DFT results

Crystal  Symmetry  Case  Functional  Result
ordered WS$_{0.5}$Se$_{1.5}$  P3m1  -  GFN1-xTB (tight binding)  elastic stiffness c33 77.68 GPa; elastic stiffness c44 16.83 GPa; ν (Hill average) 0.214
AgAl2Te4  P-42m  -  HSE06 hybrid DFT  elastic stiffness c33 40.65 GPa; elastic stiffness c44 14.95 GPa; ν (Hill average) 0.340; longitudinal acoustic velocity (polycrystalline average) 2.953 km s⁻¹; S-wave velocity of the polycrystalline material 1.455 km s⁻¹; Debye characteristic temperature from elastic data 153.3 K
Ba$_6$Bi$_3$O$_2$  I4/mmm  -  DFT (PBEsol)  elastic stiffness c33 57.23 GPa; elastic stiffness c44 11.17 GPa; ν (Hill average) 0.318; longitudinal acoustic velocity (polycrystalline average) 2.857 km s⁻¹; S-wave velocity of the polycrystalline material 1.475 km s⁻¹; Debye characteristic temperature from elastic data 149.7 K
Y3Ru2Al  P4/mmm  on the lattice of Y3Ru2In  DFT (PBEsol)  elastic stiffness c33 95.97 GPa; elastic stiffness c44 38.65 GPa; ν (Hill average) 0.289; longitudinal acoustic velocity (polycrystalline average) 4.525 km s⁻¹; S-wave velocity of the polycrystalline material 2.467 km s⁻¹; Debye characteristic temperature from elastic data 295.9 K
MgCd$_2$F$_6$  P$\bar{3}$1m  -  DFT (PBEsol)  elastic stiffness c33 87.04 GPa; elastic stiffness c44 42.96 GPa; ν (Hill average) 0.341; longitudinal acoustic velocity (polycrystalline average) 4.999 km s⁻¹; S-wave velocity of the polycrystalline material 2.457 km s⁻¹; Debye characteristic temperature from elastic data 348.1 K
beta-RbCuC$_2$  -  -  DFT-LDA  elastic stiffness c33 363.4 GPa; elastic stiffness c44 1.30 GPa; ν (Hill average) 0.306
Sc$_4$RuNi  I422  at p = 4 GPa  r2SCAN meta-GGA  elastic stiffness c33 190.0 GPa; elastic stiffness c44 12.36 GPa; ν (Hill average) 0.397; longitudinal acoustic velocity (polycrystalline average) 5.287 km s⁻¹; S-wave velocity of the polycrystalline material 2.187 km s⁻¹; Debye characteristic temperature from elastic data 278.0 K
LiSr2CuO4  P4/mmm  -  N12  elastic stiffness c33 186.4 GPa; elastic stiffness c44 47.49 GPa; ν (Hill average) 0.266; longitudinal acoustic velocity (polycrystalline average) 5.976 km s⁻¹; S-wave velocity of the polycrystalline material 3.376 km s⁻¹; Debye characteristic temperature from elastic data 476.4 K